DFT results

* ordered Cd0.5Zn0.5Si0.5Ge0.5As2 (#82): SCAN (remark: doubtful: it includes the strain energy of another functional's geometry) energy of mixing from CdZnSi2As4 and CdZnGe2As4 in the I-4 structure 2.237 meV/atom